Calculated properties

Calculations on protactinium dicarbide in I4/mmm with r2SCAN yield a magnetic moment of 0.00 μB per atom.
With r2SCAN+U, we obtain for CuSiO3 in Pmma a largest atomic moment of 0.74 μB, a magnetisation of 0.00 T and a lead of parallel spins over the best other order of -2 meV per magnetic atom.
Calculations on the Hf-Ti-Cu-Al compound HfTiCuAl₅ in Pmm2 with r2SCAN yield a bulk modulus of 121 GPa.
Calculations on the lanthanum ruthenium rhodium boride LaRu₂RhB₂ in Cmmm (pair: Rh Ru) with a learned potential yield a cost of the cheapest exchange of two atoms by a learned potential, in cells that it relaxed and DFT didn't of 0.02 eV and a height of the lowest other order in the smallest cells, or in any if it lies clearly below the crystal, by a learned potential, in cells that it relaxed and DFT didn't of -2 meV per atom.
Calculations on the molybdenum sulfide Mo₃S₄ in R3̄ with r2SCAN+rVV10, from the Fermi surface yield a mean plasma frequency of 1.67 eV.
With AMSET without the carriers' screening of phonons (r2SCAN's bands fitted to HSE06's, with spin-orbit coupling), we obtain for Cd₃Te₂S in P3m1 a mobility of electrons at 600 K by AMSET of 140 cm²/(V s), a peak power factor with electrons at 600 K by AMSET of 3.8 μW/(cm K²), a Seebeck coefficient with 10¹⁹ electrons per cm³ at 600 K by AMSET of -152 μV/K, a peak figure of merit with electrons at 600 K for an assumed lattice of 0.19, a mobility of electrons at 600 K by AMSET along the second-best axis of 136 cm²/(V s) and a rate at which polar phonons scatter electrons in the pure crystal at 600 K of 78.4 per ps.
Calculations on the lead tin oxide PbSn₃O₈ in Immm with r2SCAN+rVV10, without spin-orbit coupling, over all directions yield an electron effective mass of 0.19 electron masses.
With r2SCAN, we obtain for the actinium tantalum oxide AcTaO₄ in Pnma a calculated least direct gap of 3.67 eV.
With a learned potential, Reuss's bound at 300 K, on a structure that the potential relaxed and DFT didn't, we obtain for the cesium strontium nickel fluoride Cs₂SrNiF₆ in Fm3̄m a Reuss bulk modulus at 300 K by a learned potential of 59.9 GPa.
With r2SCAN, we obtain for the Sc-Zr-Ni compound ScZrNi in Fmmm a density of 5.86 g/cm³, an energy above competing phases of 91 meV/atom, a cohesive energy of 5.06 eV/atom and a states at Fermi level of 1.06 per eV per atom.
With r2SCAN, we obtain for the sodium chloride Na₄Cl in R3̄m a bulk modulus of 10 GPa.
With r2SCAN+rVV10, we obtain for a (0001)-oriented InCTe surface in P6̄m2 a surface energy of 0.12 J/m².
With Boltzmann equation in PET-MAD, on a structure that the potential relaxed and DFT didn't, we obtain for ZnGe₅As₂ in P4̄m2 (temperature: 300) a mean width of the phonons, as a share of their frequency, at 300 K by the Boltzmann equation in a learned potential of 0.59 %, a share of the lattice thermal conductivity that is tunnelling between modes at 300 K by the Boltzmann equation in a learned potential of 0.44 %, a share of the heat-carrying phonons' scattering that is by four-phonon collisions at 300 K by the Boltzmann equation in a learned potential of 8.5 % and a free path beyond which half of the heat is carried at 300 K by the Boltzmann equation in a learned potential of 170.3 nm.
With Boltzmann equation in r2SCAN, we obtain for the hafnium zirconium nitride Hf₂ZrN₄ in Cmcm a share of the lattice thermal conductivity that is tunnelling between modes at 300 K by the Boltzmann equation in r2SCAN of 3.78 %, a ratio of the lattice thermal conductivity in r2SCAN at 300 K in the best direction to that in the worst of 2.4, a lattice thermal conductivity in r2SCAN at 300 K in the worst direction of 8.42 W/(m K), a mean width of the phonons, as a share of their frequency, in r2SCAN at 300 K of 1.7 % and a mean lattice thermal conductivity at 300 K by the Boltzmann equation in r2SCAN of 12.74 W/(m K).
Calculations on the (411) surface of Ta-Ga-Sn compound Ta₅GaSn₂ in I4/mcm with r2SCAN yield a surface energy of 2.00 J/m².
Experimentally, AlSeBr (monoclinic, P21/m) has a density of 2.98 g/cm³. Calculations on AlSeBr in P3m1 with r2SCAN+rVV10 yield a density of 3.77 g/cm³, an energy above competing phases of -12 meV/atom and a cohesive energy of 3.76 eV/atom.
Calculations on the (112) surface of titanium ruthenium silicide TiRuSi in Pnma with r2SCAN yield a surface energy of 2.25 J/m².
With r2SCAN, we obtain for SrNiGa6 in P4/mmm a resistivity at 300 K of a square wire 8 nm wide in r2SCAN of 25.3 μΩ cm.
Calculations on Fe₂Sb₄O(CO₂)₄F₂₄ in C2 with r2SCAN+U+rVV10 yield a magnetic moment of 0.00 μB per atom.
With r2SCAN, we obtain for the (0001) surface of barium strontium iridium oxide Ba₂SrIr₂O₉ in P6₃/mmc an ionization energy of 4.69 eV.
Calculations on CaAcSb2 in P63/mmc with r2SCAN yield a formation energy of -1.24 eV per atom.
With r2SCAN+rVV10, we obtain for a (110)-oriented chalcopyrite copper gallium telluride surface in I4̄2d a surface energy of 0.50 J/m².
With r2SCAN+rVV10, we obtain for LaO(O₂) in Pmmn a density of 5.75 g/cm³, an energy above competing phases of 75 meV/atom and a cohesive energy of 5.53 eV/atom.
Calculations on Be₂Si₂As₃P in C2 with r2SCAN yield a density of 3.73 g/cm³, an energy above competing phases of 4 meV/atom and a cohesive energy of 3.94 eV/atom.
Calculations on the thorium nickel silicide ThNi₂Si₂ in I4/mmm with PBEsol yield a formation energy of -0.91 eV per atom.
With r2SCAN, we obtain for Na₇BiMg₂HgTeO₁₂ in C2 a bulk modulus of 87 GPa.
Calculations on a (102̄)-oriented ordered In₀.₂Al₀.₈As surface in P2₁ with r2SCAN+rVV10 yield a surface energy of 0.85 J/m².
As measured, GeS2 (amorphous) has a shear modulus of 8.9 GPa and a Young's modulus of 20 GPa. With r2SCAN+rVV10, we obtain for GeS2 in Pmc21 a shear modulus of 12 GPa and a Young's modulus of 30 GPa.
Calculations on the tin oxide Sn₂O in Imma with r2SCAN yield a shear modulus of 12 GPa and a Young's modulus of 30 GPa.
With r2SCAN+DMFT at 600 K with a fixed double counting, paramagnetic, with an assumed rate for phonons, we obtain for NdMnB4 in Pbam (double counting: fixed, bands: r2scan, kelvin: 600) a resistivity at 600 K by DMFT of 195 μΩ cm.
Calculations on Y4NiN3 in Cmcm with r2SCAN yield a magnetic moment of 0.00 μB per atom.
With r2SCAN, we obtain for MoPt2-type CrNi2 in Immm a formation energy of 0.01 eV per atom.